crystal & space group & theory & remark & result \\
\hline
AgO$_6$WZn$_2$ & C2/m & r²SCAN & - & formation enthalpy -1.55 eV/atom \\
AuInSn & Pnma & r²SCAN & - & average QTAIM atomic volume of Au 26.0 Å3; average QTAIM atomic volume of In 22.4 Å3; average QTAIM atomic volume of Sn 24.7 Å3 \\
Ga$_5$V$_2$ & P4/mbm & r²SCAN & - & vanadium 3d density of states at the Fermi energy per eV per vanadium atom 0.35; gallium 4s density of states at the Fermi energy per eV per gallium atom 0.012; gallium 4p density of states at the Fermi energy per eV per gallium atom 0.11 \\
AgLaSc$_2$ & P4mm & r²SCAN & - & cell volume per atom 25.9 Å3/atom \\
Ca2PdCuP2 & P-6m2 & r²SCAN & metallic, and in good metals electrons carry most of the heat & Wiedemann–Franz electronic thermal conductivity at room temperature 34 W m⁻¹ K⁻¹; bulk modulus divided by modulus of rigidity 1.87; longitudinal elastic wave velocity (v$_l$) 5.65 km s⁻¹; transverse elastic wave velocity v$_t$ 3.16 km s⁻¹; Debye velocity 3.51 km s⁻¹; Debye temp. 391 K; minimal lattice thermal conductivity (k$_{min}$) 0.93 W m⁻¹ K⁻¹ \\
BiC$_2$SbTi$_4$ & P$\bar{6}$m2 & r²SCAN & - & cell volume per atom 15.4 Å3/atom \\
CuLa$_2$S$_5$Sc & Pnma & r²SCAN & - & cell volume per atom 21.3 Å3/atom \\
CCo$_2$GeSiY$_2$ & Cm & r²SCAN & - & germanium 4p band centre (filled states only, Fermi level at zero) -3.29 eV; n(Si 3p) per atom summed over filled states 3.0; silicon 3p band centre (filled states only, Fermi level at zero) -3.35 eV; n(C 2p) per atom summed over filled states 3.2; carbon 2p band centre (filled states only, Fermi level at zero) -4.21 eV \\
Y5Fe2B6 & R-3m & r²SCAN & - & plasma energy ħω_p 1.12 eV; Fermi velocity v$_F$ (rms) 1.51 ×10⁵ m/s; ρλ 64.3 ×10⁻¹⁶ Ω m²; smallest intraband plasma frequency 1.02 eV; max. plasma freq. 1.17 eV; resistivity–mean free path product along the best axis 59.0 ×10⁻¹⁶ Ω m² \\
GaIrNb$_6$ & Pm$\bar{3}$ & r²SCAN & - & cell volume per atom 17.1 Å3/atom \\
As$_2$CaSi & I$\bar{4}$2d & r²SCAN & - & n-type DOS effective mass 1.3 m_0; effective DOS N$_c$ (T = 300 K) 3.6e+19 cm⁻³; CB1–CB2 separation 0.31 eV; effective hole mass 0.36 m_0; hole DOS mass m$_{dh}$ 0.39 m_0; effective density of states in the valence band at room temperature 6.2e+18 cm⁻³ \\
Br$_5$InMnSr & C2/c & r²SCAN+U+rVV10 & - & splitting between the top valence band and the next same-spin band 0.11 eV \\
Co2Si3 & P-3m1 & r²SCAN & - & bulk modulus K 210 GPa \\
RbTlPuSe3 & P21/m & r²SCAN+rVV10 & - & theoretical energy gap 0.37 eV \\
C$_9$H$_7$ClN$_2$S$_2$ & P2$_1$ & r²SCAN + spin-orbit coupling & - & spin splitting of the valence band 0.00 meV; conduction-band spin splitting Δ$_c$ 0.00 meV \\
Cl$_5$FTl$_2$V & I4mm & r²SCAN+U+rVV10 & - & average QTAIM atomic volume of Tl 29.1 Å3; average QTAIM atomic volume of V 7.9 Å3; average QTAIM atomic volume of Cl 27.0 Å3; average QTAIM atomic volume of F 16.4 Å3 \\
Al$_2$Cu$_2$HfPd$_2$Zr & P$\bar{4}$m2 & r²SCAN & - & absorptive part of the interband relative permittivity at 3 eV 9.7; absorptive part of the interband relative permittivity at 5 eV 13 \\
Cl$_8$Np$_2$Rb & P$\bar{1}$ & r²SCAN+U & - & n(Rb 4p) per atom summed over filled states 6.0; rubidium 4p band centre (filled states only, Fermi level at zero) -9.65 eV; n(Np 6d) per atom summed over filled states 1.9; n(Np 5f) per atom summed over filled states 3.9; neptunium 5f band centre (filled states only, Fermi level at zero) -1.27 eV; n(Cl 3p) per atom summed over filled states 5.4 \\
Ba$_2$O$_{12}$Pt$_3$Rh & R$\bar{3}$m & r²SCAN & - & shear modulus μ 59.2 GPa; E-modulus 154 GPa; Poisson's ratio 0.30; density ρ 7.75 g/cm³; bulk modulus 131 GPa; elastic anisotropy (universal index) 0.05 \\
AsCrSe & Pca2$_1$ & HSE & - & theoretical minimum direct energy gap 1.91 eV \\
Sc4SnBiN2 & P-6m2 & r²SCAN & - & real permittivity ε′ at 633 nm -1.2; dielectric loss factor ε″ at 633 nm wavelength 12 \\
CuMgPdPt & F$\bar{4}$3m & r²SCAN & - & bulk modulus K 153 GPa \\
F$_6$FeInK & C2/c & r²SCAN+U & - & magnetic moment on the iron atom 3.50 μ_B \\
As$_4$Ca$_2$CeTh & P2/m & r²SCAN+rVV10 & - & energy above the hull (EAH) 1 meV/atom; cohesive energy (E$_{coh}$) 4.97 eV/atom; density ρ 5.83 g/cm³; energy of formation including the spin-orbit interaction -1.557 eV/atom \\